DFT results

With optB88-vdW//r2SCAN+rVV10, we obtain for the reaction [C8H17O3P]H* + RuO4 → [C8H17O3P]ORuO2(OH)* at a full inhibitor layer of octylphosphonic acid (bound by OctPO3H2 + OH* → PC8H18O3* + H2O; 0.7 per nm²) on methylated amorphous SiO2 (a model of SiOCH), with 2.8 Si-CH3 and 1.4 OH per nm² (1.45 nm² cell) (remark: not checked against measurements; one patch of a glass that a learned potential made; the slab may have a lower form) a transition-state energy relative to the separated reactants of 0.53 eV, an activation barrier from the adsorbed state of 1.02 eV and a ΔE, separated reactants → adsorbed products of -1.33 eV.
With scalar-relativistic Hartree-Fock, we obtain for the carbon–sodium neutral-atom pair in isolation (lowest state found, E(AB) − E(A) − E(B)) (remark: not checked against measurements) an interaction energy ΔE_int at 1.3 Å of 8.110 eV, an interaction energy ΔE_int at 1.4 Å of 5.613 eV, an interaction energy ΔE_int at 1.5 Å of 3.333 eV, an interaction energy ΔE_int at 1.6 Å of 1.674 eV, an interaction energy ΔE_int at 1.8 Å of -0.265 eV and an interaction energy ΔE_int at 2 Å of -1.077 eV.
Calculations on gas-phase negative ion formation via e⁻ + H2Se → SeH⁻ + H with PBE0-D3(BJ)//ωB97X-D3(BJ) (remark: not checked against measurements) yield a thermodynamic threshold (T = 0 K) of 1.14 eV.
With rev-vdW-DF2//r2SCAN+rVV10, we obtain for AlMe2Cl adsorbed on β-Si3N4(0001) with 6.0 NH2 and 6.0 NH per nm² (adsorbed without dissociation, 0.67/nm²) (remark: not checked against measurements) an adsorption energy relative to half a free dimethylaluminum chloride molecule, [AlMe2Cl]2 of -0.96 eV.
Calculations on a vacancy on the Ga sublattice in zincblende GaAs (most stable geometry for each charge state) with DD-r2SCAN yield a triply degenerate eigenvalue of the elastic dipole tensor (q = -3, E_F = E_v, > 0 for dilatation of the crystal) of -5.8 eV.
With ωB97X-D3(BJ), we obtain for gaseous SiH2(vinyl)⁻ (singlet, anion of: dihydrido(vinyl)silicon) a vibrational zero-point energy of 1.517 eV, an ω_min (harmonic) of 183 cm⁻¹ and a highest harmonic vibrational frequency of 3162 cm⁻¹.
With r2SCAN with semicore states, we obtain for an O atom (bonded to 1 In and 2 Ga at 1.83 to 2.07 Å) in amorphous In-Ga-Zn oxide (In:Ga:Zn = 3:1:1) (defect-free, quenched sample 3) (remark: such values missed their lab check; a learned potential made the glass) a nuclear quadrupole coupling constant C_Q of ¹⁷O of 4.71 MHz.
Calculations on an O atom (bonded to 3 Ga; 3.77 Å from the defect) at an O vacancy (charge +2; the missing O was bonded to 2 In and 1 Zn; nearest metals In at 2.0 Å, In at 2.1 Å, Zn at 2.8 Å, Zn at 3.5 Å and Ga at 3.6 Å) in amorphous InGaZnO4 (a-InGaZnO4) with HSE06 on r2SCAN geometries (remark: such values missed their lab check; a learned potential made the glass; includes a lasting rearrangement of the glass) yield a nuclear quadrupole coupling constant C_Q of ¹⁷O of 6.10 MHz.
With r2SCAN+rVV10, we obtain for a Nb adatom on Ru(0001) (unreacted with the surface) (remark: this method missed its lab check) an energy gain on adsorption of an isolated atom, E(slab) + E(free atom) − E(adatom/slab) of 6.86 eV.
Calculations on acetylacetone (enol) adsorbed on bare C54-TiSi2(001) (adsorbed without dissociation, 0.64/nm²) with r2SCAN+rVV10 (remark: the thin slab distorts; the surface is metastable, as it has a lower form) yield a shortest bond from adsorbate O to surface Ti of 1.87 Å, a shortest bond from adsorbate C to surface Si of 2.00 Å, a largest change in d(C–O) from the free to the adsorbed molecule of 0.230 Å, a largest change in C–C bond distance upon adsorption of 0.109 Å and a largest change in d(O–H) from the free to the adsorbed molecule of -0.068 Å.
Calculations on an O atom (bonded to 2 In, 1 Ga and 1 Zn at 1.85 to 2.34 Å) in amorphous In-Ga-Zn-O (In:Ga:Zn = 3:1:2) (quenched sample no. 6, free of defects) with r2SCAN meta-GGA (remark: such values missed their lab check; a learned potential made the glass) yield a nuclear quadrupole coupling constant C_Q of ¹⁷O of -2.20 MHz and an EFG asymmetry parameter η of 0.24.
Calculations on adsorbed TaCl2 + adsorbed H → adsorbed TaCl + adsorbed HCl on Si-terminated TaSi2(10-12) with optB88-vdW//rev-vdW-DF2 (remark: this method puts whole depositions too far uphill) yield a ΔE_r (each adsorbed species calculated separately) of 1.33 eV.
Calculations on the gas-phase dissociative electron attachment e⁻ + Hf(OMe)3(SMe) → Hf(OMe)3 + SMe⁻ with r2SCAN-D4//ωB97X-D3(BJ) (remark: not checked against measurements) yield a thermodynamic threshold (T = 0 K) of 2.06 eV.
Calculations on the Hf(NH2)I2*-to-Hf(HI)(NH)I* step over the Hf/N-terminated HfN(100) facet with rev-vdW-DF2 (remark: this method puts whole depositions too far uphill; the program warned about an electronic state) yield a ΔE_r (each adsorbed species calculated separately) of 2.11 eV.
Calculations on a Si atom (bonded to 3 Si at 2.36 to 2.49 Å; 2.1 Å from the defect's centre; 7.0 Å into the Si from the interface) at a Si vacancy (charge 0; 6.7 Å into the Si from the interface) in a stack of SiO2-on-silicon system with (110) substrate orientation with r2SCAN ΔSCF on HSE06 geometries (remark: atoms' shifts narrowly missed their lab check; one small model of the interface; the frozen core made Si's shifts 12% too large in test molecules) yield a Si 2p core-level shift relative to the mean binding energy inside defect-free Si of 0.01 eV.
Calculations on an O atom (bonded to 1 In and 3 Ga at 1.96 to 2.24 Å) in amorphous In-Ga oxide (In:Ga = 1:2) (defect-free, quenched sample 1) with r2SCAN meta-GGA (remark: such values missed their lab check; a learned potential made the glass) yield a nuclear quadrupole coupling constant C_Q of ¹⁷O of 3.67 MHz and an EFG asymmetry parameter η of 0.54.
Calculations on Al-doped polar orthorhombic ZrO2 (Pca2₁) with Al on 6.25% of cation sites and charge-compensating vacancies on 1.56% of O sites ((111) layer under equibiaxial strain of 0%, one Zr30Al2O63 special quasi-random cell, domain-wall-free switching through Pbcm with oxygen displaced across the cation layers) with DFT-LDA (remark: not checked against measurements) yield an activation barrier for ferroelectric switching of 127.6 meV per formula unit, an end-point energy difference of the switching path (final minus initial) at fixed dopant arrangement of 14.7 meV per formula unit and a ½ΔP on switching, c-axis component of 71.9 μC/cm2.
With transition-state theory on r2SCAN+rVV10, we obtain for (benzene)(1,3-cyclohexadiene)ruthenium adsorbed on clean Co(0001) surface (cell footprint 0.84 nm², gas pressure set to 10 Pa) (remark: crowded by its periodic images; the adsorbed molecule has a nearly broken bond) a lg θ_eq for molecular adsorption at 250 °C, with no reactions considered of 0.0.
Calculations on substitutional Au in diamond cubic Si (most stable geometry for each charge state) with HSE06 hybrid DFT (remark: the spin is unsure) yield a change in charged-state formation energy at E_F = VBM, q = -1, hydrostatic ΔV/V = -1.5% of 18 meV, a change in charged-state formation energy at E_F = VBM, q = -1, hydrostatic ΔV/V = +1.5% of -20 meV, an E_f(ε) − E_f(0) for charge state q = -1 with E_F at the VBM, biaxial strain ε = -2% in the (001) plane, most favorable orientation of -252 meV, an E_f(ε) − E_f(0) for charge state q = -1 with E_F at the VBM, biaxial strain ε = +2% in the (001) plane, most favorable orientation of -517 meV, an E_form(ε = -1%) − E_form(ε = 0), uniaxial σ ∥ [110], q = -1, E_F = E_V, lowest-energy orientation of -124 meV and an E_form(ε = +1%) − E_form(ε = 0), uniaxial σ ∥ [110], q = -1, E_F = E_V, lowest-energy orientation of -122 meV.
With r2SCAN meta-GGA, we obtain for an extra K atom in amorphous TiSi2O6 (charge +1, mean over cells' lowest sites) (remark: a learned potential made the glass) a Bader charge of K of 0.92 e and a total spin moment of the cell of 0 Bohr magnetons.
Calculations on SiCl3OCH(CH2N(CH3)2)(CH3) adsorbed on Ni/Si-terminated NiSi(111) with rev-vdW-DF2 yield a change in zero-point energy upon adsorption of 0.06 eV, a net charge of the adsorbed species by Bader analysis of -0.05 e, a ΔΦ_ads at an area of 1.54 nm² per adsorbate of -0.74 eV and a highest harmonic wavenumber of the adsorbate of 3049 cm⁻¹.
Calculations on the cadmium–osmium neutral-atom pair in isolation (lowest-lying state found, unrestricted orbitals) with scalar-relativistic r2SCAN yield a net number of unpaired electrons at 2 Å of 4, a net number of unpaired electrons at 2.2 Å of 4, a net number of unpaired electrons at 2.4 Å of 4 and a net number of unpaired electrons at 2.6 Å of 4.
Calculations on the magnesium–tungsten neutral-atom pair in isolation (lowest state found, E(AB) − E(A) − E(B)) with scalar-relativistic MP2 (remark: not checked against measurements) yield an interaction energy ΔE_int at 0.6 Å of 698.2 eV, an interaction energy ΔE_int at 0.7 Å of 405.5 eV and an interaction energy ΔE_int at 0.8 Å of 252.5 eV.
With r2SCAN+rVV10, we obtain for MoCl5 adsorbed on a full inhibitor layer of aniline (bound by aniline → C6H6N* + ½ H2; 4.5 per nm²) on bare TiN(100) slab (surface cell area 1.78 nm²) (remark: not checked against measurements; it binds more strongly between the inhibitors; its electronic state is in doubt; the adsorbed precursor is ionized, so this holds only at about one per cell) a molecular adsorption energy (negative if bound) of -1.22 eV.
Calculations on gaseous Ge(vinyl)2 (name: divinylgermanium) with ωB97M-V//ωB97X-D3(BJ) yield a Ge(4p) character of the hole left by vertical ionisation of 48 %, a Ge(4s) character of the hole left by vertical ionisation of 21 %, a C(2p) character of the hole left by vertical ionisation of 17 %, a H(1s) character of the hole left by vertical ionisation of 8 % and an RMS radius of the vertically ionized orbital of 1.8 Å.
Calculations on the gas-phase reaction Zr(OEt)4 + NH3 → Zr(NH2)(OEt)3 + EtOH with transition-state theory on ωB97M-V//PBE0-D3(BJ) (remark: not checked against measurements; the saddle lies below the separated products; the barrier from the reactants' complex may be much higher) yield a log10 of the pseudo-first-order rate constant in s⁻¹ at 100 Pa of co-reactant and 200 °C of -2.3, a log10 of the pseudo-first-order rate constant in s⁻¹ at 100 Pa of co-reactant and 300 °C of -1.5 and a log10 of the pseudo-first-order rate constant in s⁻¹ at 100 Pa of co-reactant and 400 °C of -0.9.
With HSE06 ΔSCF, we obtain for the mean line of the regular C atoms inside the 4H-SiC in a stack of SiO2 on polar 4H-SiC surfaces (remark: one small model of the interface) a binding-energy separation between the C 1s core level and the 4H-SiC VBM (calibrated with one measured line) of 281.51 eV.
With r2SCAN on HSE06 geometries, we obtain for interstitial C next to interstitial O in 4H-SiC in P63mc (4H polytype, charge -1, spin 1/2, about Cs symmetry, nucleus: C with 4 Si at 1.84 to 1.91 Å, 2.74 Å from the atom with the most spin, mean of 2 alike) (remark: in a test radical the isotropic part was over 25% off the all-electron value) a ¹³C Fermi contact term a of 31.8 MHz and a dipolar part of the ¹³C hyperfine interaction, (A∥ − A_iso)/2 of 2.81 MHz.
Calculations on a 5-layer stack of BN in Ab Ca Ab Ca Ab stacking (bottom-up stacking notation, uppercase anions) with DFT-LDA (remark: not checked against measurements; the LDA lacks long-range dispersion) yield a binding energy per interface between layers of 10.31 meV/Å².
Calculations on the Ge–vacancy complex (Ge_Al–V_N) in wurtzite AlN in #186 (charge +2, atom: Al with 3 N at 1.83 to 1.85 Å, 2.1 Å from the defect) with PBEsol ΔSCF on r2SCAN geometries (remark: such values missed their lab check, which had only other elements) yield an Al 2p core-level shift relative to the perfect crystal of 1.37 eV.
Calculations on Al-site Mg in zincblende AlSb (q = -1, no scattering by free electrons or holes) with r2SCAN + T-matrix and Boltzmann transport (remark: this method missed its lab check on dopants that give free carriers; the defect's scattering is probably a little low) yield a lattice thermal conductivity (LTC) with 1 × 10^17 defects/cm^3 at T = 300 K of 62.7 W m-1 K-1, a phonon thermal conductivity at 300 K and a defect density of 1 × 10¹⁸ cm⁻³ of 62.1 W m-1 K-1, a κ_ph (T = 300 K, n_def = 1 × 10¹⁹ cm⁻³) of 56.4 W m-1 K-1, a phonon thermal conductivity at 300 K and a defect density of 1 × 10²⁰ cm⁻³ of 35.5 W m-1 K-1 and a lattice thermal conductivity κ_L (300 K, 1e21 defects/cm³) of 14.5 W m-1 K-1.
Calculations on single K adatom on freestanding single-layer h-BN with an N-centred tetravacancy (central N and its three neighbours removed) with r2SCAN+rVV10 (remark: not checked against measurements; leaving the opening costs more) yield a penetration barrier through the sheet from the landing site of 0.42 eV.